Sr<sub>4</sub>Cu<sub>4</sub>Bi<sub>3</sub>Sb [Imm2] by r2SCAN → Debye temperature derived from elastic moduli 240.3 K
Pt<sub>2</sub>In<sub>3</sub> [P-3m1] by PET-OMAD-S (machine-learned potential) → volume per atom 19.8 A^3/atom
In<sub>4</sub>GaAs<sub>5</sub> [I-4], (100) surface plane, thickness t = 4.7 Å by HISS (remark: doubtful: it includes the strain energy of another functional's geometry) → surface energy per unit area 1.09 J/m^2
Rh<sub>4</sub>Ni [I4/m] by PET-OMat-S (machine-learned potential) → isotropic shear modulus μ (Hill approximation) 124.8 GPa, VRH-averaged elastic modulus E 318.9 GPa, C11 377.6 GPa, C12 158.2 GPa, C13 180.1 GPa, C33 351.3 GPa
Mg<sub>6</sub>In<sub>2</sub>Ga [P-62m], (10-10) surface plane, thickness t = 6.9 Å by r2SCAN → calculated bandgap 0.00 eV
Hf<sub>3</sub>Zr<sub>2</sub>MnGaSb<sub>2</sub> [Amm2] by PBEsol → incompressibility 110 GPa
CaAg2ZnF8 [C2/m], neutral Ag vacancy, 24-atom cell by r2SCAN+D3(BJ) → density of electronic states g(E) within roughly 0.4 eV on either side of the Fermi level 0.305 states/eV per atom
Co<sub>4</sub>Ni<sub>3</sub> [Immm], (110) surface plane, thickness t = 10.0 Å by r2SCAN → vacuum work function 4.99 eV
MnFePt2Ni12 [P4/mmm] by PBEsol → lattice parameter a 5.032 Å, c 7.092 Å
Sc<sub>2</sub>NO [C2/c], (001) surface plane, thickness t = 11.1 Å by HSE06 (remark: doubtful: it includes the strain energy of another functional's geometry) → surface energy per unit area 1.35 J/m^2
Ir<sub>2</sub>B<sub>3</sub> [P6<sub>3</sub>/mmc], (10-10) surface plane, thickness t = 5.4 Å by vdW-DF2 → vacuum work function 5.43 eV
Cd<sub>3</sub>Zn<sub>2</sub>Se<sub>2</sub>Te<sub>3</sub> [Imm2], (100) surface plane, thickness t = 8.7 Å by r2SCAN → E<sub>vac</sub> − E<sub>VBM</sub> 5.50 eV
Zr<sub>3</sub>Pt<sub>4</sub> [R-3] by SCAN → density of electronic states g(E) within roughly 0.4 eV on either side of the Fermi level 0.557 states/eV per atom
In<sub>8</sub>Al<sub>2</sub>AsPSb<sub>8</sub> [C222] by r2SCAN → hole effective mass (harmonic mean over directions) 0.064 m_0, mixing enthalpy with respect to I-4m2 In<sub>4</sub>AlPSb<sub>4</sub> and I-4m2 In<sub>4</sub>AlAsSb<sub>4</sub> -0.389 meV/atom
chalcopyrite copper aluminum diselenide [I-42d], Ir dopant on a Cu site, substitution level 1/10 by PBEsol0 → calculated widest band gap in the vicinity of the Fermi level 2.193 eV, calculated HOMO-LUMO gap 2.193 eV, net spin magnetisation per cell 2 Bohr magnetons, maximum spin magnetic moment on a single atom 1.281 Bohr magnetons [experiment: undoped CuAlSe2 (I-42d): band gap = 2.67 eV (direct)]
VSiSb [P4/nmm], neutral Si-on-Sb antisite defect, 24-atom host supercell by PBEsol → density of electronic states g(E) within roughly 0.4 eV on either side of the Fermi level 0.338 states/eV per atom
Fe<sub>5</sub>As [Cmmm], (010) surface plane, thickness t = 17.8 Å by r2SCAN → density of electronic states g(E) within roughly 0.2 eV on either side of the Fermi level 0.705 states/eV per atom, spin polarization near E<sub>F</sub> -44.10 %, maximum spin magnetic moment on a single atom 3.115 Bohr magnetons
TiV2C2 [R-3m], (11-20) surface, 7.3 Å film by HSE06 → calculated bandgap 0.00 eV
orthorhombic UB<sub>2</sub>C, neutral B-on-C antisite defect, 32-atom host supercell by PBEsol → density of electronic states g(E) within roughly 0.4 eV on either side of the Fermi level 0.997 states/eV per atom, spin polarization near E<sub>F</sub> 10.05 %
VMoN<sub>2</sub> [P-6m2], (11-20) surface plane, thickness t = 8.4 Å by HSE06 (remark: doubtful: it includes the strain energy of another functional's geometry) → surface energy per unit area 2.73 J/m^2
WV2O5N [Pc], far pair by r2SCAN → density of electronic states g(E) within roughly 0.4 eV on either side of the Fermi level 0.332 states/eV per atom, spin polarization near E<sub>F</sub> 99.90 %, net spin magnetisation per cell 6 Bohr magnetons, maximum spin magnetic moment on a single atom 1.244 Bohr magnetons, E<sub>int</sub> of the pair (< 0 for attraction) 0.036 eV
linzhiite (iron disilicide), Pt dopant on a Si site, 6.25% Pt doping by r2SCAN → lattice parameter a 2.680 Å, c 5.194 Å, average distance from the dopant site to its 5 nearest neighbors 2.514 Å, per-atom volume change ΔV/V<sub>0</sub> 1.690 %
Ru<sub>2</sub>Cl<sub>5</sub>I [Amm2], Mn dopant on a Ru site, substitution level 1/8 by rVV10 → density of electronic states g(E) within roughly 0.4 eV on either side of the Fermi level 0.696 states/eV per atom, spin polarization near E<sub>F</sub> 18.93 %, maximum spin magnetic moment on a single atom 3.539 Bohr magnetons
SnCl<sub>2</sub> (stannous chloride) [C2/m], two-dimensional structure, layer number N = 1 by LDA → hole effective mass (harmonic mean over directions) 2.522 m_0
CuSbF<sub>6</sub> (copper(I) hexafluoroantimonate) [Fm-3m], Nb dopant on a Sb site, substitution level 1/4 by r2SCAN → net spin magnetisation per cell 0.000 Bohr magnetons, maximum spin magnetic moment on a single atom 0.000 Bohr magnetons
Rb<sub>2</sub>VF<sub>4</sub> [I4/mmm] by LDA → maximum spin magnetic moment on a single atom 2.628 Bohr magnetons
Mg<sub>2</sub>YPd<sub>5</sub> [I4/mmm], Cd dopant on a Mg site, substitution level 1/8 by r2SCAN → density of electronic states g(E) within roughly 0.4 eV on either side of the Fermi level 0.321 states/eV per atom
MgZn3O4 [P21/m] by r2SCAN → minimum interatomic distance 2.101 Å
MnHfF<sub>6</sub> [R-3], (10-10) surface plane, thickness t = 6.7 Å by PBEsol → surface energy per unit area 0.32 J/m^2
ScAlTa<sub>2</sub>O<sub>8</sub> [P2/m] by vdW-DF3-opt1 → calculated widest band gap in the vicinity of the Fermi level 2.221 eV, calculated HOMO-LUMO gap 2.221 eV
Sc<sub>4</sub>CSn<sub>2</sub> [I4/mmm], (001) surface plane, thickness t = 14.8 Å by MS0 (remark: doubtful: it includes the strain energy of another functional's geometry) → surface energy per unit area 0.70 J/m^2
ZrCo<sub>4</sub>Au [F-43m], neutral Au vacancy, 24-atom host supercell by PBEsol+DMFT → largest long-lived d-shell local moment in the paramagnetic state 0.706 Bohr magnetons, largest instantaneous d-shell moment m<sub>inst</sub> 1.564 Bohr magnetons